PET-OMat-S (machine-learned potential) gives Al₂AsGa₈PSb₈ in Cm a G_Hill of 29.21 GPa, a Hill Young's modulus E_H of 72.80 GPa, a frequency of the highest optical mode at Γ in the computed cell of 321.8 cm-1, a ΔE_mix vs. R3m Ga₄AlAsSb₄ and R3m Ga₄AlPSb₄ of -0.578 meV/atom, a Hill-averaged Poisson ratio of 0.246 and a Vickers hardness predicted by an empirical model of 4.410 GPa. SevenNet-l3i5 (machine-learned potential) gives LuMgNO in P4/mmm a G_Hill of 109.1 GPa, a Hill Young's modulus E_H of 267.4 GPa, a C11 of 296.2 GPa, a C12 of 85.48 GPa, a C13 of 87.41 GPa and a C33 of 349.1 GPa. PET-OMAD-S (machine-learned potential) predicts that Cr₂O₈Rb₂Sr in R3̄m has a G_Hill of 13.02 GPa, a Hill Young's modulus E_H of 34.90 GPa, a C11 of 53.20 GPa, a C12 of 34.40 GPa, a C13 of 23.15 GPa and a C33 of 61.15 GPa. PET-OMAD-S (machine-learned potential) predicts that Al₂As₃Ga₃N₂ in R3m has a G_Hill of 35.90 GPa, a Hill Young's modulus E_H of 95.14 GPa, a C11 of 129.0 GPa, a C12 of 71.42 GPa, a C13 of 56.36 GPa and a C33 of 197.3 GPa. MACE-MPA-0+D3(BJ) (machine-learned potential) gives Br₂GeLa₂ in C2/m a G_Hill of 9.27 GPa, a Hill Young's modulus E_H of 24.15 GPa and a Hill-averaged Poisson ratio of 0.303. PET-MAD-S 1.6 (machine-learned potential) gives Ag2HgSnS2Se2 in C2 a G_Hill of 12.09 GPa, a Hill Young's modulus E_H of 33.38 GPa and a Hill-averaged Poisson ratio of 0.380. DFT-PBEsol predicts that AgInSe2O8 in C2/m has a G_Hill of 19.04 GPa, a Hill Young's modulus E_H of 48.86 GPa, a Hill-averaged Poisson ratio of 0.283, a polycrystalline P-wave velocity of 3.624 km s⁻¹, a polycrystalline transverse sound velocity of 1.994 km s⁻¹ and a θ_D from the mean sound velocity of 270.1 K. DFT-PBEsol predicts that NaBaSrO6I in F-43m has a G_Hill of 44.67 GPa, a Hill Young's modulus E_H of 114.6 GPa, a frequency of the highest optical mode at Γ in the computed cell of 728.0 cm-1, a Hill-averaged Poisson ratio of 0.282, a polycrystalline P-wave velocity of 5.162 km s⁻¹ and a polycrystalline transverse sound velocity of 2.843 km s⁻¹. PET-OMAD-S (machine-learned potential) gives La₄SSeTe₂ in P2/m a G_Hill of 23.49 GPa, a Hill Young's modulus E_H of 62.69 GPa, a Hill-averaged Poisson ratio of 0.334, a polycrystalline P-wave velocity of 3.792 km s⁻¹, a polycrystalline transverse sound velocity of 1.891 km s⁻¹ and a θ_D from the mean sound velocity of 205.3 K. PET-MAD-S 1.6 (machine-learned potential) gives LaYLu4N6 in C2 a G_Hill of 126.4 GPa, a Hill Young's modulus E_H of 296.6 GPa, a frequency of the highest optical mode at Γ in the computed cell of 580.1 cm-1, a Hill-averaged Poisson ratio of 0.173, a polycrystalline P-wave velocity of 5.702 km s⁻¹ and a polycrystalline transverse sound velocity of 3.584 km s⁻¹. SevenNet-0 (machine-learned potential) gives GeHf₂Si₃Ta₆ in C2 a G_Hill of 50.83 GPa, a Hill Young's modulus E_H of 140.1 GPa, a frequency of the highest optical mode at Γ in the computed cell of 341.1 cm-1, a ΔE_mix vs. Fmm2 HfTa₃Si₂ and Fmm2 HfTa₃Ge₂ of 3.290 meV/atom, a Hill-averaged Poisson ratio of 0.378 and a polycrystalline P-wave velocity of 4.468 km s⁻¹. EAM (force field) gives AgCo₂Cu₃ in P3m1 a G_Hill of 32.64 GPa, a Hill Young's modulus E_H of 90.08 GPa, a C11 of 172.4 GPa, a C12 of 114.0 GPa, a C13 of 83.94 GPa and a C33 of 218.3 GPa. PET-OMAD-S (machine-learned potential) gives Al₇La₆ in R3̄m a G_Hill of 21.62 GPa, a Hill Young's modulus E_H of 56.87 GPa, a C11 of 83.24 GPa, a C12 of 34.72 GPa, a C13 of 32.81 GPa and a C33 of 95.63 GPa. DFT-PBEsol gives Pb₅SSe₂Te₂ in Immm a G_Hill of 24.60 GPa, a Hill Young's modulus E_H of 63.35 GPa, a Hill-averaged Poisson ratio of 0.288, a polycrystalline P-wave velocity of 3.165 km s⁻¹ and a polycrystalline transverse sound velocity of 1.728 km s⁻¹. rVV10 gives In7GaSe8 in R3m a G_Hill of 14.19 GPa, a Hill Young's modulus E_H of 36.50 GPa, a C11 of 62.33 GPa, a C12 of 20.50 GPa, a C13 of 15.43 GPa and a C33 of 38.09 GPa. BLYP predicts that AlInO₂ in I4mm has a G_Hill of 41.21 GPa, a Hill Young's modulus E_H of 107.7 GPa, a ΔE_mix vs. I4/mmm InO and I4/mmm AlO of -34.61 meV/atom and a Hill-averaged Poisson ratio of 0.307. r2SCAN+rVV10 gives Br₃I₃Mg₂Mn in P1 a G_Hill of 10.19 GPa, a Hill Young's modulus E_H of 25.85 GPa, a largest local spin magnetic moment μ_spin of 4.596 μB, a ΔE_mix vs. P3̄1m Mg₂MnI₆ and P3̄1m Mg₂MnBr₆ of 11.65 meV/atom and a Hill-averaged Poisson ratio of 0.268. GFN1-xTB (tight binding) gives C₂N₅Ti₇ in C2/m a G_Hill of 114.0 GPa, a Hill Young's modulus E_H of 295.8 GPa and a Hill-averaged Poisson ratio of 0.298. MACE-MPA-0 (machine-learned potential) gives Nb3V2W3 in Cmmm a G_Hill of 69.25 GPa, a Hill Young's modulus E_H of 189.1 GPa, a frequency of the highest optical mode at Γ in the computed cell of 248.6 cm-1, a ΔE_mix vs. Cmmm V₅W₃ and Cmmm Nb₅W₃ of 14.71 meV/atom, a Hill-averaged Poisson ratio of 0.365 and a polycrystalline P-wave velocity of 5.245 km s⁻¹. PET-OMat-S (machine-learned potential) gives NbSiY in I4/mmm a G_Hill of 46.95 GPa, a Hill Young's modulus E_H of 122.1 GPa, a C11 of 143.6 GPa, a C12 of 115.2 GPa, a C13 of 57.59 GPa and a C33 of 173.6 GPa. DFT-PBEsol gives BeCdSe₂ in I4̄2d a G_Hill of 29.00 GPa, a Hill Young's modulus E_H of 75.68 GPa, a C11 of 95.64 GPa, a C12 of 53.49 GPa and a C13 of 51.57 GPa. MACE-MPA-0 (machine-learned potential) gives Ge₃NiPd₂Si in Cm a G_Hill of 30.05 GPa, a Hill Young's modulus E_H of 82.67 GPa, a frequency of the highest optical mode at Γ in the computed cell of 317.2 cm-1, a ΔE_mix vs. R3̄m Pd₂NiGe₄ and R3̄m Pd₂NiSi₄ of 1.858 meV/atom, a Hill-averaged Poisson ratio of 0.376 and a polycrystalline P-wave velocity of 4.465 km s⁻¹. MACE-MPA-0+D3(BJ) (machine-learned potential) gives N₄NbO₂TaY₂ in C2 a G_Hill of 84.17 GPa, a Hill Young's modulus E_H of 220.3 GPa, a frequency of the highest optical mode at Γ in the computed cell of 891.5 cm-1, a ΔE_mix vs. Ima2 YTaN₂O and Ima2 YNbN₂O of 1.793 meV/atom, a Hill-averaged Poisson ratio of 0.309 and a polycrystalline P-wave velocity of 6.533 km s⁻¹. PET-OMat-S (machine-learned potential) gives SeTe₂Zr₃ in Cmcm a G_Hill of 54.05 GPa, a Hill Young's modulus E_H of 136.4 GPa, a frequency of the highest optical mode at Γ in the computed cell of 206.2 cm-1, a ΔE_mix vs. P63/mmc ZrTe and P63/mmc ZrSe of 28.24 meV/atom, a Hill-averaged Poisson ratio of 0.262 and a polycrystalline P-wave velocity of 4.772 km s⁻¹. SevenNet-l3i5 (machine-learned potential) gives Br₄Cs₃F₄Rb in Amm2 a G_Hill of 5.74 GPa, a Hill Young's modulus E_H of 15.08 GPa, a frequency of the highest optical mode at Γ in the computed cell of 298.3 cm-1, a ΔE_mix vs. I4/mmm RbBrF and I4/mmm CsBrF of 3.540 meV/atom, a Hill-averaged Poisson ratio of 0.315 and a polycrystalline P-wave velocity of 2.359 km s⁻¹. PET-OMAD-S (machine-learned potential) gives Hg₃Pb₃S₅Se in Cm a G_Hill of 7.58 GPa, a Hill Young's modulus E_H of 21.24 GPa, a frequency of the highest optical mode at Γ in the computed cell of 283.1 cm-1, a Hill-averaged Poisson ratio of 0.400, a polycrystalline P-wave velocity of 2.465 km s⁻¹ and a polycrystalline transverse sound velocity of 1.005 km s⁻¹. MACE-MPA-0 (machine-learned potential) gives NiTeY₃ in P2₁/m a G_Hill of 24.65 GPa, a Hill Young's modulus E_H of 63.79 GPa, a frequency of the highest optical mode at Γ in the computed cell of 173.5 cm-1, a Hill-averaged Poisson ratio of 0.294, a polycrystalline P-wave velocity of 3.831 km s⁻¹ and a polycrystalline transverse sound velocity of 2.071 km s⁻¹. SevenNet-0 (machine-learned potential) gives Pd₃Sc₂Y in P4/mmm a G_Hill of 15.82 GPa, a Hill Young's modulus E_H of 45.16 GPa, a C11 of 110.9 GPa, a C12 of 95.56 GPa, a C13 of 97.42 GPa and a C33 of 128.6 GPa. MACE-MPA-0 (machine-learned potential) gives MoWTl2O8 in Immm a G_Hill of 46.63 GPa, a Hill Young's modulus E_H of 125.7 GPa, a frequency of the highest optical mode at Γ in the computed cell of 727.4 cm-1, a Hill-averaged Poisson ratio of 0.348, a polycrystalline P-wave velocity of 4.937 km s⁻¹ and a polycrystalline transverse sound velocity of 2.385 km s⁻¹. MACE-MPA-0 (machine-learned potential) predicts that CdIr₄Mg₆Si₄Zn in Cm has a G_Hill of 60.09 GPa, a Hill Young's modulus E_H of 155.3 GPa, a frequency of the highest optical mode at Γ in the computed cell of 348.0 cm-1, a ΔE_mix vs. P3m1 Mg₃Ir₂ZnSi₂ and P3m1 Mg₃Ir₂CdSi₂ of 2.364 meV/atom, a Hill-averaged Poisson ratio of 0.292 and a polycrystalline P-wave velocity of 5.213 km s⁻¹. PET-MAD-S 1.6 (machine-learned potential) gives Ti10B3C3Si4 in P2/m a G_Hill of 108.7 GPa, a Hill Young's modulus E_H of 264.9 GPa, a frequency of the highest optical mode at Γ in the computed cell of 685.2 cm-1, a ΔE_mix vs. R3̄m Ti₅C₃Si₂ and R3̄m Ti₅B₃Si₂ of -7.025 meV/atom, a Hill-averaged Poisson ratio of 0.219 and a polycrystalline P-wave velocity of 8.443 km s⁻¹. PET-OMat-S (machine-learned potential) gives Ag₃Cu₃Sb₂Sn₂ in Pm a G_Hill of 16.43 GPa, a Hill Young's modulus E_H of 45.82 GPa, a frequency of the highest optical mode at Γ in the computed cell of 169.7 cm-1, a Hill-averaged Poisson ratio of 0.395, a polycrystalline P-wave velocity of 3.380 km s⁻¹ and a polycrystalline transverse sound velocity of 1.411 km s⁻¹.